| Crystal | Case | Method | Remark | Result |
|---|---|---|---|---|
| perovskite-phase CaTiO$_{3}$ | (001) film at +3% biaxial strain, space group Pmn21, pseudocubic axes a ≤ b, single domain at 0 K and fixed strain | DFT (PBEsol) | the same calculation in r2SCAN+rVV10 missed its lab check; the cell is polar, so this may be a frozen ferroelectric's response; r2SCAN+rVV10 overestimates undoped CaTiO3's permittivity | permittivity between fields of ±1 MV/cm (normal to the film) 58.2; polarization induced by 1 MV/cm (normal to the film) 5.06 μC/cm²; energy density stored at 1 MV/cm (normal to the film) 2.50 J/cm³ |
| rutile TiO$_{2}$/ZrO$_{2}$ (100) superlattice | 3 and 3 cation planes in turn, stress-free, space group P2, the ideal rutile cell's axes, single domain at 0 K and fixed strain | DFT-LDA | the same calculation in r2SCAN+rVV10 missed its lab check; the cell is polar, so this may be a frozen ferroelectric's response; undoped rutile TiO2 comes out much too soft | permittivity between fields of ±1 MV/cm (normal to the layers) 44.1; polarization induced by 1 MV/cm (normal to the layers) 3.81 μC/cm²; energy density stored at 1 MV/cm (normal to the layers) 1.91 J/cm³ |
| anatase TiO$_{2}$ co-doped with 4 Ga and 4 Ta on Ti sites per 8 formula units | lowest arrangement found, stress-free, space group P2/c, the ideal anatase cell's axes a ≤ b, single domain at 0 K and fixed strain | DFT-LDA | the same calculation in r2SCAN+rVV10 missed its lab check | permittivity between fields of ±1 MV/cm (along b) 14.5; polarization induced by 1 MV/cm (along b) 1.20 μC/cm²; energy density stored at 1 MV/cm (along b) 0.60 J/cm³ |
| periodic (001) heterostructure of alternating B1-phase MgO and BeO layers | 5 and 1 cation planes in turn, stress-free, space group Pmc21, pseudocubic axes a ≤ b, single domain at 0 K and fixed strain | DFT-LDA | not checked against measurements; functionals give different space groups; r2SCAN+rVV10 misses the rise in permittivity seen in real (Be,Mg)O films | permittivity between fields of ±1 MV/cm (normal to the layers) 18.1; polarization induced by 1 MV/cm (normal to the layers) 1.51 μC/cm²; energy density stored at 1 MV/cm (normal to the layers) 0.75 J/cm³ |
| perovskite SrTiO3 with 1 Ba for Sr in 4 formula units | (001) film clamped to the lattice of SrVO3, space group Cmm2, pseudocubic axes a ≤ b, single domain at 0 K and fixed strain | DFT-LDA | the same calculation in r2SCAN+rVV10 missed its lab check; for one orientation of the dopants; the cell is polar, so this may be a frozen ferroelectric's response; omits the quantum motion that keeps real SrTiO3 non-polar | permittivity between fields of ±1 MV/cm (normal to the film) 44.8; polarization induced by 1 MV/cm (normal to the film, in the stiffer sense) 3.60 μC/cm²; energy density stored at 1 MV/cm (normal to the film, in the stiffer sense) 1.77 J/cm³ |
| Pb-alloyed RP Sr$_{2}$TiO$_{4}$ (2 Sr → Pb per 4 f.u.) | lowest arrangement found, stress-free, space group P-1, the ideal Ruddlesden-Popper cell's axes a ≤ b, single domain at 0 K and fixed strain | DFT (PBEsol) | the same calculation in r2SCAN+rVV10 missed its lab check | permittivity between fields of ±1 MV/cm (along a) 89.6; polarization induced by 1 MV/cm (along a) 7.85 μC/cm²; energy density stored at 1 MV/cm (along a) 3.76 J/cm³ |
| rutile modification of TiO$_{2}$ | (101) film at +3% biaxial strain, space group P1, the ideal rutile cell's axes, single domain at 0 K and fixed strain | DFT (PBEsol) | the same calculation in r2SCAN+rVV10 missed its lab check; the field probably drives it into or near another form; undoped rutile TiO2 comes out much too soft | permittivity between fields of ±1 MV/cm (normal to the film) 420; polarization induced by 1 MV/cm (normal to the film, in the stiffer sense) 36.89 μC/cm²; energy density stored at 1 MV/cm (normal to the film, in the stiffer sense) 20.40 J/cm³ |
| Hf-doped rutile TiO$_{2}$ (1 Hf replacing Ti in 8 formula units) | (110) film at +2% biaxial strain, space group C2/m, the ideal rutile cell's axes a ≤ b, single domain at 0 K and fixed strain | r2SCAN+rVV10 with PBEsol's Born charges and ε∞ | this method missed its lab check; functionals disagree on whether it's polar; for one orientation of the dopants; its symmetry isn't settled; undoped rutile TiO2 comes out much too soft | permittivity between fields of ±1 MV/cm (normal to the film) 98.3; polarization induced by 1 MV/cm (normal to the film) 8.61 μC/cm²; energy density stored at 1 MV/cm (normal to the film) 4.10 J/cm³ |
| rutile TiO$_{2}$ with 2 Ti replaced by Ga and 1 oxygen vacancy in a supercell of 8 formula units | lowest arrangement found, (001) film at -2% biaxial strain, space group Cm, the ideal rutile cell's axes a ≤ b, single domain at 0 K and fixed strain | r2SCAN+rVV10 with PBEsol's Born charges and ε∞ | this method missed its lab check; functionals disagree on whether it's polar; undoped rutile TiO2 comes out much too soft | permittivity between fields of ±1 MV/cm (normal to the film) 53.9; polarization induced by 1 MV/cm (normal to the film, in the stiffer sense) 4.62 μC/cm²; energy density stored at 1 MV/cm (normal to the film, in the stiffer sense) 2.28 J/cm³ |
| rutile TiO$_{2}$/GeO$_{2}$ (100) superlattice | 3 and 3 cation planes in turn, stress-free, space group P2/m, the ideal rutile cell's axes, single domain at 0 K and fixed strain | DFT (PBEsol) | the same calculation in r2SCAN+rVV10 missed its lab check; undoped rutile TiO2 comes out much too soft | permittivity between fields of ±1 MV/cm (normal to the layers) 30.2; polarization induced by 1 MV/cm (normal to the layers) 2.58 μC/cm²; energy density stored at 1 MV/cm (normal to the layers) 1.29 J/cm³ |
| perovskite-phase SrZrO$_{3}$ | (001) film at -3% biaxial strain, space group P21/m, pseudocubic axes a ≤ b, single domain at 0 K and fixed strain | DFT-LDA | not checked against measurements | permittivity between fields of ±1 MV/cm (normal to the film) 48.2; polarization induced by 1 MV/cm (normal to the film) 4.18 μC/cm²; energy density stored at 1 MV/cm (normal to the film) 2.05 J/cm³ |
| rutile modification of TiO$_{2}$ | (100) film strained 25% of the way to the lattice of RuO2, space group Pnnm, the ideal rutile cell's axes, single domain at 0 K and fixed strain | r2SCAN+rVV10 with PBEsol's Born charges and ε∞ | this method missed its lab check; functionals disagree on whether it's polar; its symmetry isn't settled; undoped rutile TiO2 comes out much too soft | permittivity between fields of ±1 MV/cm (normal to the film) 258; polarization induced by 1 MV/cm (normal to the film) 22.74 μC/cm²; energy density stored at 1 MV/cm (normal to the film) 9.53 J/cm³ |
| rutile TiO$_{2}$ with 2 Ti replaced by La and 1 oxygen vacancy in a supercell of 8 formula units | lowest arrangement found, (110) film clamped to the lattice of SnO2, space group P1, the ideal rutile cell's axes a ≤ b, single domain at 0 K and fixed strain | r2SCAN+rVV10 with PBEsol's Born charges and ε∞ | this method missed its lab check; the rutile cell is probably only metastable; the rutile cell is partly reconstructed; functionals disagree on how polar it is; for one orientation of the dopants; undoped rutile TiO2 comes out much too soft | permittivity between fields of ±1 MV/cm (normal to the film) 16.0; polarization induced by 1 MV/cm (normal to the film, in the stiffer sense) 1.33 μC/cm²; energy density stored at 1 MV/cm (normal to the film, in the stiffer sense) 0.66 J/cm³ |
| perovskite-phase SrHfO$_{3}$ | (111) film at 0% biaxial strain, space group Pnma, pseudocubic axes a ≤ b ≤ c, single domain at 0 K and fixed strain | r2SCAN+rVV10 with PBEsol's Born charges and ε∞ | not checked against measurements | permittivity between fields of ±1 MV/cm (normal to the film) 29.1; polarization induced by 1 MV/cm (normal to the film) 2.49 μC/cm²; energy density stored at 1 MV/cm (normal to the film) 1.25 J/cm³ |
| rutile TiO$_{2}$ with 2 Ti replaced by Al and 1 oxygen vacancy in a supercell of 16 formula units | lowest arrangement found, (101) film strained 50% of the way to the lattice of MoO2, space group P1, the ideal rutile cell's axes, single domain at 0 K and fixed strain | r2SCAN+rVV10 with PBEsol's Born charges and ε∞ | this method missed its lab check; the rutile cell can't hold a distortion that may lower it; for one orientation of the dopants; seems to include a switch that may be irreversible; the cell is polar, so this may be a frozen ferroelectric's response; undoped rutile TiO2 comes out much too soft | permittivity between fields of ±1 MV/cm (normal to the film) 214; polarization induced by 1 MV/cm (normal to the film, in the stiffer sense) 10.98 μC/cm²; energy density stored at 1 MV/cm (normal to the film, in the stiffer sense) 4.88 J/cm³ |
| perovskite-type SrTiO$_{3}$ in which zirconium replaces 6 of the titanium atoms in 8 formula units | one quasi-random cell, stress-free, space group P21, pseudocubic axes a ≤ b ≤ c, single domain at 0 K and fixed strain | r2SCAN+rVV10 with PBEsol's Born charges and ε∞ | not checked against measurements; the cell is polar, so this may be a frozen ferroelectric's response; omits the quantum motion that keeps real SrTiO3 non-polar | permittivity between fields of ±1 MV/cm (along a) 52.7; polarization induced by 1 MV/cm (along a) 4.58 μC/cm²; energy density stored at 1 MV/cm (along a) 2.26 J/cm³ |